Crystal, Case, Functional, Remark, Result
SiHMe3 adsorbed on bare hexagonal La2O3(0001), "coverage 0.83 per nm², intact", r²SCAN+rVV10, "not checked against measurements; at best metastable, as a reacted form is lower in r2SCAN+rVV10", "E_slab+ads − E_slab − E_ads,free -0.51 eV"
"NH2 on SH/H-terminated Ge(100)-(2×1), one of each per dimer, with the SH groups all on one side of the dimer row", associative (non-dissociative) adsorption at 0.78 nm⁻², rev-vdW-DF2//r²SCAN+rVV10, "not checked against measurements; at best metastable, as a reacted form is lower in r2SCAN+rVV10; a bond of the surface opens", "E_slab+ads − E_slab − E_ads,free -1.71 eV"
"InMe3 adsorbed on AlN(10-10), with one NH2 on each top Al and one H on each top N", associative (non-dissociative) adsorption at 1.08 nm⁻², HSE06-D3//r²SCAN+rVV10, not checked against measurements, "E_slab+ads − E_slab − E_ads,free -1.12 eV"
Ru(EtCp)2 adsorbed on Ru(0001) precovered with 3.8 CO per nm², 1.59 nm² cell, RPBE//rev-vdW-DF2, the same calculation in rev-vdW-DF2 missed its lab check on clean surfaces, "chemisorption or physisorption energy (negative if bound) 0.57 eV; E_ads − E_ads(clean surface), positive if weaker 0.00 eV"
"SiH3(NMe2) adsorbed on hydroxylated monoclinic ZrO2(001), with 7.5 bridging OH per nm²", associative (non-dissociative) adsorption at 0.93 nm⁻², HSE06-D3//r²SCAN+rVV10, "not checked against measurements; at best metastable, as a reacted form is lower in r2SCAN+rVV10", "E_slab+ads − E_slab − E_ads,free -1.09 eV"
NF3/Si(100)-(2×1)-F (one F bonded to each dimer atom), associative (non-dissociative) adsorption at 0.85 nm⁻², rev-vdW-DF2//r²SCAN+rVV10, "not checked against measurements; at best metastable, as a reacted form is lower in r2SCAN+rVV10", "E_slab+ads − E_slab − E_ads,free -0.16 eV"
RhH(PF3)4 adsorbed on Rh(111) precovered with 7.6 O per nm², 1.57 nm² cell, rev-vdW-DF2, this method missed its lab check on clean surfaces; an adsorbed state may be short-lived; it may split as it lands; the layer has a lower arrangement that the search missed; the search may have missed a lower arrangement of the layer, chemisorption or physisorption energy (negative if bound) -0.65 eV
N2H4 adsorbed on Mo(321) with an Br precoverage of 6.3 nm⁻², simulation cell of 1.11 nm² in the surface plane, rev-vdW-DF2, this method missed its lab check on clean surfaces, "chemisorption or physisorption energy (negative if bound) -1.52 eV; E_ads − E_ads(clean surface), positive if weaker 0.35 eV"
Mo/Si-terminated tetragonal MoSi2(110) with adsorbed cyclo[CH(SiI3)CHCHCHCH], -, optB88-vdW//rev-vdW-DF2, "the same calculation in rev-vdW-DF2 missed its lab check; some starts fell apart, so it may be short-lived", "chemisorption or physisorption energy (negative if bound) -3.03 eV; formation energy relative to HI(g), SiH4(g), CH4(g) and H2(g) 0.68 eV"
SiH3Cl adsorbed on Si-terminated tetragonal WSi2(112) precovered with 12.1 F per nm², 1.24 nm² cell, r²SCAN+rVV10//rev-vdW-DF2, the same calculation in rev-vdW-DF2 missed its lab check on clean surfaces; the surface itself rearranges; an adsorbed state may be short-lived; the layer has a lower arrangement that the search missed; the search may have missed a lower arrangement of the layer; may include a further rebuilding of the surface, "chemisorption or physisorption energy (negative if bound) -0.36 eV; E_ads − E_ads(clean surface), positive if weaker -0.02 eV"
WCl5 on the clean rutile TiO2(110) surface, associative (non-dissociative) adsorption at 0.87 nm⁻², RPBE-D3//r²SCAN+rVV10, "not checked against measurements; the gap nearly closes, so it's sensitive to the cell and method; depends on the slab's thickness; at best metastable, as a reacted form is lower in r2SCAN+rVV10", "E_slab+ads − E_slab − E_ads,free -1.32 eV"
"BCl3 adsorbed on fluorinated α-Al2O3(0001), with 5.1 terminal F and 5.1 bridging F per nm²", "coverage 0.73 per nm², intact", HSE06-D3//r²SCAN+rVV10, "not checked against measurements; at best metastable, as a reacted form is lower in r2SCAN+rVV10", "E_slab+ads − E_slab − E_ads,free -0.51 eV"
AlH(CH3)2 adsorbed on Al-terminated RuAl(100) precovered with 1.9 tmm per nm², "1.07 nm² cell, tmm: trimethylenemethane", RPBE//rev-vdW-DF2, the same calculation in rev-vdW-DF2 missed its lab check on clean surfaces, "chemisorption or physisorption energy (negative if bound) -1.02 eV; E_ads − E_ads(clean surface), positive if weaker 0.26 eV"
TaF5 adsorbed on the Si-terminated TaSi2(10-12) surface precovered with 11.8 Si atoms/nm², simulation cell of 1.53 nm² in the surface plane, optB88-vdW//rev-vdW-DF2, the same calculation in rev-vdW-DF2 missed its lab check on clean surfaces, "chemisorption or physisorption energy (negative if bound) -0.96 eV; E_ads − E_ads(clean surface), positive if weaker -0.11 eV"
NO adsorbed on Ir(111) with an Cl precoverage of 7.8 nm⁻², simulation cell of 1.03 nm² in the surface plane, optB88-vdW//rev-vdW-DF2, "the same calculation in rev-vdW-DF2 missed its lab check on clean surfaces; the layer rearranges into a higher form than its reference, and a lower one may exist; the search may have missed a lower arrangement of the layer", "chemisorption or physisorption energy (negative if bound) -1.91 eV; E_ads − E_ads(clean surface), positive if weaker 0.23 eV"
Si2H6 on freestanding 1L-WSe2, associative (non-dissociative) adsorption at 0.66 nm⁻², rev-vdW-DF2//r²SCAN+rVV10, not checked against measurements, "E_slab+ads − E_slab − E_ads,free -0.28 eV"
CO adsorbed on the bare (111) facet of Ag, associative (non-dissociative) adsorption at 0.87 nm⁻², vdW-DF2, the same calculation in r2SCAN+rVV10 missed its lab check, "E_slab+ads − E_slab − E_ads,free -0.11 eV"
RuCp2 adsorbed on α-cristobalite SiO2(101) with 4.9 Si-H per nm², associative (non-dissociative) adsorption at 0.61 nm⁻², RPBE-D3//r²SCAN+rVV10, not checked against measurements, "E_slab+ads − E_slab − E_ads,free -0.45 eV"
Ti(CH3)2Cp2 adsorbed on Si/Ti-terminated C54-TiSi2(131) (axes a < b < c), -, RPBE//rev-vdW-DF2, the same calculation in rev-vdW-DF2 missed its lab check, chemisorption or physisorption energy (negative if bound) -0.45 eV; formation energy w.r.t. Ti(s) + CH4(g) + H2(g) 12.88 eV
SiHCl3 adsorbed on Si-terminated PtSi(011) (axes b < a < c) precovered with 3.8 PF3 per nm², 1.58 nm² cell, rev-vdW-DF2, this method missed its lab check on clean surfaces; the layer has a lower arrangement that the search missed, "chemisorption or physisorption energy (negative if bound) -0.45 eV; E_ads − E_ads(clean surface), positive if weaker -0.08 eV"
atomic I adsorbed on Ni/Si-terminated NiSi(111) precovered with 1.9 acac per nm², "1.54 nm² cell, acac: acetylacetonate", rev-vdW-DF2, this method missed its lab check on clean surfaces, chemisorption or physisorption energy (negative if bound) -2.79 eV
AlH(CH3)2 on Al/Sc-terminated Al3Sc(111) with 8.6 preadsorbed Br atoms/nm², simulation cell of 1.16 nm² in the surface plane, RPBE//rev-vdW-DF2, the same calculation in rev-vdW-DF2 missed its lab check on clean surfaces, chemisorption or physisorption energy (negative if bound) 0.36 eV
SiH2Cl2 adsorbed on Si-terminated MnP-type RhSi(011) (axes b < a < c) precovered with 20.2 Rh per nm², simulation cell of 1.58 nm² in the surface plane, rev-vdW-DF2, this method missed its lab check on clean surfaces; an adsorbed state may be short-lived; it may split as it lands, chemisorption or physisorption energy (negative if bound) -0.88 eV
ruthenocene on clean Co(0001), associative (non-dissociative) adsorption at 1.19 nm⁻², r²SCAN+rVV10, "this method missed its lab check; partly dissociated, with a bond stretched by over 18%; at best metastable, as a reacted form is lower in r2SCAN+rVV10", "E_slab+ads − E_slab − E_ads,free -1.17 eV"
CH3CH2OH on the (111) surface of platinum, -, RPBE//rev-vdW-DF2, the same calculation in rev-vdW-DF2 missed its lab check, "chemisorption or physisorption energy (negative if bound) 0.12 eV; formation energy taking CH4(g), H2O(g) and H2(g) as reference states 2.05 eV"
"Al(C2H5)F2 adsorbate on D0₂₃-type ZrAl3(110), Al termination", -, r²SCAN+rVV10//rev-vdW-DF2, the same calculation in rev-vdW-DF2 missed its lab check, "chemisorption or physisorption energy (negative if bound) -2.33 eV; formation energy ΔEf with respect to solid aluminum and gaseous CH4, HF and H2 -3.45 eV"
C2H4 on Al/Rh-terminated RhAl(110) at an initial Al adatom coverage of 11.9 × 10¹⁴ cm⁻², simulation cell of 1.01 nm² in the surface plane, optB88-vdW//rev-vdW-DF2, the same calculation in rev-vdW-DF2 missed its lab check on clean surfaces, "chemisorption or physisorption energy (negative if bound) -1.04 eV; E_ads − E_ads(clean surface), positive if weaker -0.01 eV"
CoCl2 on Co/Si-terminated CoSi(100) with 8.5 preadsorbed Cl atoms/nm², simulation cell of 1.17 nm² in the surface plane, r²SCAN+rVV10//rev-vdW-DF2, "the same calculation in rev-vdW-DF2 missed its lab check on clean surfaces; the surface itself rearranges; the energy of spin polarization is rev-vdW-DF2's; the layer rearranges into a higher form than its reference, and a lower one may exist; an adsorbed state may be short-lived; the slab's lower magnetic state isn't used", "chemisorption or physisorption energy (negative if bound) -0.09 eV; E_ads − E_ads(clean surface), positive if weaker 3.35 eV"
O3 on the clean SrO-terminated tetragonal SrTiO3(001) surface, associative (non-dissociative) adsorption at 0.83 nm⁻², ωB97M-V//r²SCAN+rVV10, "the real surface's reconstruction is left out; at best metastable, as a reacted form is lower in r2SCAN+rVV10", "E_slab+ads − E_slab − E_ads,free -1.34 eV"
Ru(CO)4 adsorbed on Ru/Si-terminated CsCl-type RuSi(110) precovered with 6.2 CH3 per nm², simulation cell of 0.97 nm² in the surface plane, optB88-vdW//rev-vdW-DF2, the same calculation in rev-vdW-DF2 missed its lab check on clean surfaces; the surface itself rearranges; an adsorbed state may be short-lived, chemisorption or physisorption energy (negative if bound) -2.58 eV
SiHMe3 adsorbed on bare monoclinic HfO2(001), "coverage 0.95 per nm², intact", HSE06-D3//r²SCAN+rVV10, "not checked against measurements; the surface is metastable, as it has a lower form; at best metastable, as a reacted form is lower in r2SCAN+rVV10", "E_slab+ads − E_slab − E_ads,free -1.13 eV"
SiH4 adsorbate on the Si-terminated (111) surface of CoSi2 precovered with 3.4 C₂H₅C₅H₄ per nm², simulation cell of 1.49 nm² in the surface plane, RPBE//rev-vdW-DF2, the same calculation in rev-vdW-DF2 missed its lab check on clean surfaces; the layer has a lower arrangement that the search missed, chemisorption or physisorption energy (negative if bound) 0.16 eV